Calculated properties

With r²SCAN, we obtain for Mg on Si's site next to Si on N's site in β-Si3N4 (space group P63/m) (on the N site with 3 Si neighbours at a mean 1.74 Å, net spin 0 μB at charge +3 and 1 μB at charge +2) (remark: it has rearranged away from the named sites; such energies were too low in their lab check) a vertical emission energy for recombination of a conduction band electron with the defect in charge state +3 of 2.15 eV, a vertical defect-to-conduction-band transition energy, initial charge +2 of 4.13 eV, a vertical PL energy, valence band hole captured by the defect at q = +2 of 0.86 eV and a vertical optical ionization energy, hole to the valence band, initial charge state +3 of 2.84 eV.

With HSE06 ΔSCF on r2SCAN geometries, we obtain for substitutional Zn adjacent to substitutional Pt in diamond cubic Si (space group Fd-3m) (charge 0, atom: Zn with 3 Si at 2.35 Å and 1 Pt at 2.48 Å, part of the defect) (remark: such values missed their lab check, which had only other elements; one k-point can split like atoms by about 0.3 eV) a Zn 2p core-level binding energy shift relative to substitutional Zn on the Si site in charge state -2 of 1.33 eV.

With r2SCAN+rVV10, we obtain for a T-phase (P4mm) PbZr0.5Ti0.5O3 (001) layer between two grounded V (001) contacts (16 cation planes thick, ending in (Zr,Ti)O2 below and PbO above, ordered alloy, bcc V strained to fit the film, single domain, polarized away from the top interface) (remark: not checked against measurements; the electrode is strained by up to 5.3%; an interface reacted; carriers spilled into the film in r2SCAN+rVV10, so barriers and fields reflect a pinned band edge, not the interface) an out-of-plane polarization at the film center normalized to the bulk value of 85 %.

Calculations on O diffusing interstitially in NiSi2 (space group Fm-3m) (p(O2) = 1 bar, dilute-solution approximation, compound formation neglected) with PBEsol + harmonic transition-state theory on rescaled r2SCAN geometries and vibrations (remark: not checked against measurements; beyond the dilute limit, so only a formal value) yield a log₁₀[Φ/(atoms m⁻¹ s⁻¹)] at 100 °C of 21.3, a log₁₀[Φ/(atoms m⁻¹ s⁻¹)] at 400 °C of 19.9 and a log₁₀[Φ/(atoms m⁻¹ s⁻¹)] at 800 °C of 19.4.

With HSE06 on r2SCAN geometries, we obtain for a Zn atom (neighbours O at 1.90, 2.03 and 2.20 Å; H at 1.68 Å; nearest metal Zn at 2.68 Å; 1.68 Å from the defect) at an O vacancy holding one H (charge 0; as H on metal; the missing O was bonded to 2 In and 1 Zn; nearest metals In at 2.1 Å, Zn at 2.2 Å, In at 2.4 Å, Ga at 3.1 Å and Ga at 3.8 Å) in low-density amorphous structure of InGaZnO4 at 4.75 grams per cubic centimetre (remark: not checked against measurements; a learned potential made the glass; it may ionize in a larger cell; the isotropic part lacks core polarization; this form is never the stable one in HSE06) a Fermi contact term a_iso for ⁶⁷Zn of 25.6 MHz, a principal ⁶⁷Zn hyperfine coupling constant of smallest magnitude of 24.0 MHz, a ⁶⁷Zn HFC tensor principal value of intermediate magnitude of 24.9 MHz and a ⁶⁷Zn HFC tensor principal value of greatest magnitude of 28.0 MHz.

Calculations on Si2H6 on Si-terminated C54 TiSi2(111) with 5.9 preadsorbed I atoms per nm² (surface cell area 1.36 nm²) with RPBE//rev-vdW-DF2 (remark: the same calculation in rev-vdW-DF2 missed its lab check on clean surfaces; the layer has a lower arrangement that the search missed) yield an adsorbate binding energy (negative = attractive) of 0.38 eV.

With optB88-vdW on rev-vdW-DF2 geometries, we obtain for an ordered monolayer of the amine C18H39N (R-NH2 → RNH2*, R = octadecyl) on bare CoSi2(111), ending in a Si-Co-Si trilayer (2-molecule cell, 5.47 molecules/nm²) (remark: this kind of calculation missed its lab check; such changes were mostly too negative; noisy by about 0.05 eV; not every molecule is bonded to the surface) a work function change upon coating of -2.96 eV.

Calculations on polar orthorhombic (Pca21) Hf0.5Zr0.5O2 with Se on 3.12% of the anion sites (stress-free, one quasi-random Hf16Zr16O62Se2 cell, uniform polarization reversal with oxygen crossing the cation planes, through Pbcm) with r2SCAN+rVV10 (remark: not checked against measurements) yield a barrier height for polarization switching of 92.1 meV per formula unit, an energy of the switched state relative to the initial state, with the dopant sites unchanged of -1.3 meV per formula unit and a Ps along c (ΔP/2) of 56.4 μC/cm².

Calculations on CO adsorbed on Pt(111), with a quarter layer of O in fcc hollows (2×2) (coverage 0.94 per nm², intact) with r2SCAN+rVV10 (remark: at best metastable, as a reacted form is lower in r2SCAN+rVV10; a bond of the surface opens) yield a surface preparation energy (distortion to the adsorption geometry) of 2.30 eV, an E_def(adsorbate) of 0.24 eV, an adsorbate-surface interaction energy E_int at the adsorbed geometry of -4.38 eV, a non-local dispersion part of the adsorption energy of -0.14 eV, a ΔZPE of adsorption of 0.11 eV and a highest adsorbate harmonic frequency of 1790 cm^-1.

With DD-PBE0 on HSE06 geometries, we obtain for a Li substitutional on Al in wurtzite AlN (charge 0, spin 1, about Cs symmetry, nucleus: N with 3 Al at 1.83 to 1.86 Å and 1 Li at 1.90 Å, 3.32 Å from the atom with the most spin, mean of 2 alike) a ¹⁴N isotropic hyperfine coupling constant of 2.68 MHz, a ¹⁴N anisotropic hyperfine constant b (A∥ = a + 2b) of 1.97 MHz, a quadrupolar coupling constant CQ for nitrogen-14 of -0.56 MHz and a Voronoi spin population of the atom of 0.086 electrons.

Calculations on Ag on Zr's site in monoclinic ZrO2 (space group P21/c) (charge +1) with r²SCAN (remark: such values missed their lab check, which had only other elements; metastable, as the same atoms form a lower defect; the ground state's spin is unsure) yield a ΔEB(Zr 3d) w.r.t. perfect bulk (initial-state approx., 1 atom, 3.2 Å from defect center) of 0.20 eV, a zirconium 3d initial-state core-level shift (CLS) in binding energy with respect to the pristine crystal, for the one atom with the lower value among 2 inequivalent types 3.4 Å from the center of the defect of 0.20 eV, an initial-state Zr 3d core-level binding energy shift relative to the pristine crystal for an atom 3.4 Å from the defect center (higher value of 2 inequivalent site types at that distance) of 0.27 eV, a ΔEB(Zr 3d) w.r.t. perfect bulk (initial-state approx., 1 atom, 3.5 Å from defect center) of 0.14 eV, a ΔEB(Zr 3d) w.r.t. perfect bulk (initial-state approx., 1 atom, 3.6 Å from defect center) of 0.08 eV and a ΔEB(Zr 3d) w.r.t. perfect bulk (initial-state approx., 1 atom, 3.7 Å from defect center) of -0.04 eV.

Calculations on an ordered monolayer of the amine C6H7N (R-NH2 → RNH2*, R = phenyl) on clean Au(111) single-crystal surface (2-molecule cell, 3.92 molecules/nm²) with rev-vdW-DF2 (remark: this kind of calculation missed its lab check; such changes were mostly too negative; without the herringbone reconstruction; not every molecule is bonded to the surface) yield a work function change upon coating of -1.36 eV.

With binary-encounter-Bethe (BEB) theory on G0W0 levels//ωB97X-D3(BJ), we obtain for gaseous SiF3 (name: silicon trifluoride) (remark: this method missed its lab check) a peak electron-impact TICS of 5.81 Å².

Calculations on the aqueous conversion of [Pb(H3SiO4)(OH)(H2O)2] (seesaw, singlet, ligand bound by 1 O, protonated at O ×3) to [Pb(H3SiO4)(OH)(H2O)] (trigonal pyramidal, singlet, ligand bound by 1 O, protonated at O ×3) (balanced by liquid water; ligand, in any protonation state: silicate) with r2SCAN-D4/SMD//B3LYP-D4 with no outer waters (remark: not checked against measurements) yield a change in standard Gibbs free energy at 25 °C of -2.8 kJ/mol.

With r²SCAN, we obtain for an ordered alloy with C on 1 of 8 P sites in InP (space group F-43m) (neutral In8P7C cell of symmetry F-43m, in shear on (111) along [11-2], other stresses relaxed) a strain energy at 21% shear strain of 65.1 meV per atom, a strain energy at 24.5% shear strain of 85.7 meV per atom, a strain energy at 28% shear strain of 107.8 meV per atom, a strain energy at 31.5% shear strain of 131.2 meV per atom, a strain energy at 35% shear strain of 155.3 meV per atom and a strain energy at 36.8% shear strain of 167.6 meV per atom.

Calculations on Pd diffusing interstitially in V2N (space group P-31m) with optB86b-vdW on r2SCAN geometries (remark: not checked against measurements) yield a barrier to migration parallel to the (001) plane of 1.71 eV, an Em (3D) of 3.02 eV and a highest saddle-point energy along the Pd diffusion path relative to bulk Pd of 6.68 eV.

With harmonic transition-state theory on RPBE//rev-vdW-DF2, we obtain for the reaction IrCp(CO)2* + H* → Ir(CO)2* + CpH* on Ir(111) (remark: an adsorbate's ring lies on the surface, and has nearly left its metal; the saddle is only one stage's, and another may be higher; a lower path, on which other bonds change too, may exist; DFT didn't follow the whole path) a log10 of the forward rate coefficient in s⁻¹ per surface site at 200 °C, for unit coverages of the reactants of 1.8, a log10 of the forward rate coefficient in s⁻¹ per surface site at 300 °C, for unit coverages of the reactants of 3.9 and a log10 of the forward rate coefficient in s⁻¹ per surface site at 400 °C, for unit coverages of the reactants of 5.3.

With LAK on r2SCAN geometries, we obtain for an In atom (bonded to 5 O at 2.06 to 2.28 Å) in non-crystalline In–Ga–Zn oxide with [In]:[Ga]:[Zn] = 10:1:1 (non-defective cell, melt-quench realization 6) (remark: such values missed their lab check, which had only other elements; a learned potential made the glass) a ¹¹⁵In quadrupole coupling C_Q (eQV_zz/h) of 176 MHz.

With LAK on r2SCAN geometries, we obtain for an O atom (bonded to 3 In; 3.72 Å from the defect) at an O vacancy (charge 0; the missing O was bonded to 3 In; nearest metals In at 1.8 Å, In at 1.9 Å, In at 2.4 Å, Zn at 3.0 Å and In at 3.8 Å) in amorphous oxide of In and Zn in the atomic ratio 5:1 (remark: such values missed their lab check; a learned potential made the glass) a ¹⁷O NMR quadrupolar coupling parameter C_Q of 4.51 MHz.

With harmonic transition-state theory on r2SCAN+rVV10//rev-vdW-DF2, we obtain for the reaction CH2C* → CH2* + C* on Al/Cu-terminated θ-CuAl2(101) (remark: the same calculation in rev-vdW-DF2 missed its lab check on barriers; the surface itself rearranges) a lg(k_fwd/s⁻¹) at 200 °C of -3.9, a lg(k_fwd/s⁻¹) at 300 °C of -0.9, a lg(k_fwd/s⁻¹) at 400 °C of 1.2 and a log10 of the reverse rate constant in s⁻¹ at 300 °C, per site at unit coverages of 1.6.

With r²SCAN, we obtain for an excess Ni atom in non-crystalline Y2Si2O7 (charge -1, Fermi level at the gap centre, ⟨lowest-energy site⟩ averaged over the simulation cells) (remark: not checked against measurements; a learned potential made the glass) a solution energy relative to bulk Ni of 3.00 eV and an insertion energy relative to an isolated Ni atom of -1.59 eV.

With HSE06, we obtain for Si_C near the SiO2/4H-SiC polar-face interfaces (model 3) (SiO2 on silicon-face (0001) 4H-SiC, site in the SiC 0.7 Å away from interface 1, with 4 nearest-neighbour Si) (remark: one site in one model; a metastable level; this method missed its lab check) a trap energy ET − EV for the +1/0 transition, with respect to the a-SiO2 valence band of 2.52 eV and an E_CBM(a-SiO2) − ε(+1/0) of 4.96 eV.

With r2SCAN on HSE06 geometries, we obtain for a Pd substitutional on Ti in rutile TiO2 (space group P42/mnm) (charge -2, spin 1, about D2h symmetry, nucleus: O with 2 Ti at 1.86 Å and 1 Pd at 2.10 Å, 2.1 Å from the atom with the most spin, mean of 2 alike) (remark: in a test radical the isotropic part was over 25% off the all-electron value) a ¹⁷O isotropic hyperfine coupling constant of -36.0 MHz and an axial component of the ¹⁷O hyperfine tensor, (A∥ − A_iso)/2 of -3.47 MHz.

Calculations on a surface Si atom (bonded to 6 Ni and Si, and to Hf of the adsorbate; 1.4 Å below the adsorbate-free surface's top heavy atom) beside intact adsorbed HfI4 on clean NiSi(010) (Pnma setting, b the shortest axis) (at a coverage of 0.89/nm²) with r2SCAN+rVV10 (remark: the thin slab distorts; the surface is metastable, as it has a lower form; partly dissociated, with a bond stretched by over 18%; at best metastable, as a reacted form is lower) yield a minimum Si–Ni bond length of 2.28 angstrom, a maximum bond distance r_max(Si–Ni) of 2.52 angstrom, a bond distance R(Si–Si) of 2.56 angstrom and a Si–Hf(ads) bond length of 3.06 angstrom.